LAK gives Ni3PdGe2Si2 (Pm) (remark: doubtful: it includes the strain energy of another functional's geometry) an E_f of -0.19 eV/atom. DFT (PBEsol) predicts that YSc4N5 (R-3m) (remark: doubtful: it includes the strain energy of another functional's geometry) has an E_f of -2.29 eV/atom.